At the DFT (r2SCAN) level, Co$_{Ni}$ (next to 3 Ge, 3 Ni, 1 Pt and 3 Si) in Pt$_{3}$Ni$_{5}$Ge$_{3}$Si$_{5}$ (#8) (1 of 10 replaced) shows a substitution energy of 0.0 eV. At the hybrid DFT (HSE06) level, Sb$_{In}$[0] (site 5 of 5) in In$_{5}$Al$_{3}$As$_{6}$Sb$_{2}$ (#1) (calculated in a cell of 32 atoms) shows a theoretical largest spacing between adjacent energy levels near the Fermi level of 0.272 eV and a theoretical energy of the lowest unoccupied state relative to the highest occupied state of 0.272 eV. According to HISS+SOC, a nanosheet of TaMoS$_{4}$ (#51) (3L) has a density of states within about 0.2 eV of the Fermi energy of 0.259 states/eV per atom. According to r2SCAN+rVV10, Fe$_{Co}$ (next to 6 Co, 2 Ge and 3 Si) in Co$_{7}$Ge$_{3}$Si (#156) (1 of 21 replaced) (remark: doubtful: the cells may differ in a second way, such as a distortion that only some of them made, so their differences needn't come from the stated change) has a density of states within about 0.4 eV of the Fermi energy of 0.688 states/eV per atom and a spin polarization around the Fermi energy of -35.81 %. According to DFT (LDA), MgY$_{2}$Se$_{3}$ (#139) has a density of states within about 0.2 eV of the Fermi energy of 0.322 states/eV per atom. At the vdW-DF-C09 level, Ge substituting for Ga (site 4 of 7) in Ga7AlSe5S3 (P3m1) (1 in 21) (remark: doubtful) shows a net μ$_{spin}$ per cell of 0.248 Bohr magnetons and a maximum local spin moment of 0.056 Bohr magnetons. According to DFT (r2SCAN), the (10$\bar{1}$0) surface of SrZn$_{2}$ (#194) (film thickness 10.0 Å) has an average nearest-neighbor distance of 2.800 Å, a z$_{max}$ − z$_{min}$ of the slab's atomic positions of 8.690 Å and a smallest interatomic separation of 2.523 Å. According to DFT-PBEsol, MgHf$_{3}$Pd$_{4}$ (#123) has a density of states within about 0.4 eV of the Fermi energy of 0.822 states/eV per atom. At the vdW-DF3-opt2 level, Zr$_{3}$ZnO (#63) shows a density of states within about 0.4 eV of the Fermi energy of 0.717 states/eV per atom. According to r2SCAN+D3(BJ), Sn4GeSSe9 (Cm) has an electron effective mass of 0.43 m_e. According to PBEsol+D3(BJ), P$_{i}$[0] in GaAl$_{6}$PAs$_{6}$ (#160) (pure-element reservoirs, 42-atom supercell) (remark: doubtful: it includes the strain energy of another functional's geometry) has a defect formation energy of 2.4 eV. At the PBEsol+D3(BJ) level, the (001) surface of InAs (P42/mnm) (6.5 Å film) shows a theoretical minimum direct band gap of 0.189 eV. In experiments on bulk InAs (zinc blende, F-43m), the band gap is 0.36 eV.